| compound | symmetry | functional | elastic constant C11 [GPa] | elastic constant C12 [GPa] | elastic constant C13 [GPa] | elastic constant C33 [GPa] | elastic constant C44 [GPa] |
|---|---|---|---|---|---|---|---|
| ScTi5 | P-62m | r²SCAN | 152 | 62.9 | 49.3 | 157 | 49.6 |